Calculated properties

r²SCAN gives LuOF in F-43m a shear modulus μ of 78 GPa and a Young's modulus of 204 GPa.
r2SCAN+U gives BeNiO3 in P63/mmc a shear modulus μ of 58 GPa and a Young's modulus of 143 GPa.
r²SCAN predicts that HgBeTe2 in I-42d has a shear modulus μ of 25 GPa and a Young's modulus of 64 GPa.
r²SCAN predicts that GaHf in No. 123 has a shear modulus μ of 64 GPa and a Young's modulus of 163 GPa.
r2SCAN+U gives CuRhO2 in Pmna a shear modulus μ of 32 GPa and a Young's modulus of 90 GPa.
r2SCAN+rVV10 predicts that Rb4Hf2O2F10 in No. 12 has a shear modulus μ of 22 GPa and a Young's modulus of 57 GPa.
r2SCAN+rVV10 predicts that MgGeSe3 in No. 6 has a shear modulus μ of 19 GPa and a Young's modulus of 48 GPa.
r²SCAN predicts that WCs2O2Cl2F2 in No. 44 has a shear modulus μ of 6 GPa and a Young's modulus of 15 GPa.
r2SCAN+rVV10 predicts that BeSiSb2 in No. 122 has a shear modulus μ of 45 GPa and a Young's modulus of 109 GPa.
r2SCAN+U predicts that Na8SrCaFe6(PO4)8 in P-1 has a shear modulus μ of 40 GPa and a Young's modulus of 103 GPa.
r²SCAN gives W7GeSi4 in P4/nmm a shear modulus μ of 161 GPa and a Young's modulus of 400 GPa.
r2SCAN+D4 gives Se2O5 in P21/c a shear modulus μ of 11 GPa and a Young's modulus of 28 GPa.
r2SCAN+rVV10 predicts that HgGeSe3 in No. 20 has a shear modulus μ of 13 GPa and a Young's modulus of 34 GPa.
r²SCAN predicts that HfBaS3 in No. 148 has a shear modulus μ of 19 GPa and a Young's modulus of 51 GPa.
r2SCAN+U predicts that Cu5Tl3O4 in No. 14 has a shear modulus μ of 6 GPa and a Young's modulus of 18 GPa.
r²SCAN gives ZnTc16Zr4Sc3 in No. 156 a shear modulus μ of 45 GPa and a Young's modulus of 127 GPa.